DFT results

At the r2SCAN+rVV10 level, Fd-3m ZrW2(100) on P42/nmc HfO2(100) shows a shortest interatomic distance across the interface of 1.97 Å and an interface dipole potential of 1.28 eV.
At the r2SCAN level, F_i at the GaAs/Ge(001) heterointerface (2D concentration of 1.55×10¹⁴ atoms per cm²) shows a segregation energy from bulk Ge of -0.53 eV, an interface segregation energy with respect to a bulk-like site in GaAs of -0.27 eV and a dopant energy difference (GaAs interior minus Ge interior) of -0.26 eV.
According to r2SCAN, crystalline Nb on amorphous Al2O3 with 7 O/nm² between them (remark: a learned potential made the glass; this method failed its lab check) has an effective metal work function of 4.355 eV.
At the r2SCAN+rVV10 with HSE06 band edges level, the InGaAs2(100) [zincblende (110)]/rubidium hexachlorotellurate (110) heterojunction shows a valence band step from Rb2TeCl6 to InGaAs2 of 2.51 eV and a conduction band step from Rb2TeCl6 to InGaAs2 of -0.01 eV.